DFT-r2SCAN gives tetragonal KLaCuO5C (#100) a largest atomic moment of 0.51 μB, a magnetisation of 0.00 T and a lead of parallel spins over the best other order of -79 meV per magnetic atom.